We ran DFT (PBEsol) on the neutral Liᵢ defect in trigonal PtAgRbF₆ (P312, trigonal) (27-atom cell) (remark: doubtful) and found that its total spin magnetic moment of the cell is 0.408 μ_B and its highest spin moment of any atom is 0.062 μ_B.
When the Ge(B) defect in hexagonal Ca₃BPO₃ (P6₃/mmc, hexagonal) (1 in 6) is calculated with DFT (PBEsol), the total spin magnetic moment of the cell is 1 μ_B and the highest spin moment of any atom is 0.119 μ_B.
When the Ta(V) defect in monoclinic VP₂O₇ (C2/c, monoclinic) (1 in 4) is calculated with DFT (r2SCAN), the total spin magnetic moment of the cell is 4 μ_B and the highest spin moment of any atom is 1.581 μ_B.
We ran r2SCAN+rVV10 on Pt-site vanadium in trigonal PtSnZr₂S₈ (P-3m1, trigonal) (1 in 4) and found that its total spin magnetic moment of the cell is 1 μ_B and its highest spin moment of any atom is 1.306 μ_B.
When the neutral Feᵢ defect in trigonal FeBaS₂O₈ (P-3, trigonal) (36-atom cell) is calculated with DFT (PBEsol), the total spin magnetic moment of the cell is 16 μ_B and the highest spin moment of any atom is 3.463 μ_B.
We ran SOGGA on the neutral V(O) defect (site 5 of 5) in triclinic NiCa₂Te₄O₁₀Cl₂ (P-1, triclinic) (38-atom cell) and found that its total spin magnetic moment of the cell is 4.001 μ_B and its highest spin moment of any atom is 1.496 μ_B.
When a neutral Cl vacancy in CsClF2 (C2/m) (32-atom cell) is calculated with r2SCAN+D3(BJ)-ATM, the total spin magnetic moment of the cell is 1 μ_B and the highest spin moment of any atom is 0.295 μ_B.
We ran DFT (LDA) on Bi substituting for S (site 2 of 3) in TiS3 (P21/m) (1 in 24) (remark: doubtful) and found that its total spin magnetic moment of the cell is 0.386 μ_B and its highest spin moment of any atom is 0.052 μ_B.